Calculated properties

gas-phase dissociative electron attachment e⁻ + AlMe2(iPr-amd) → AlMe2⁻ + iPr-amd, iPr-amd: N,N'-diisopropylacetamidinato | r2SCAN-D4//ωB97X-D3(BJ) (remark: not checked against measurements) | thermodynamic threshold (T = 0 K) 4.27 eV
gas-phase ion-pair formation e⁻ + InH2(NMe2) → InH2⁻ + NMe2⁺ (rearranged) + e⁻ | CCSD(T)//ωB97X-D3(BJ) (remark: not checked against measurements) | thermodynamic threshold (T = 0 K) 7.13 eV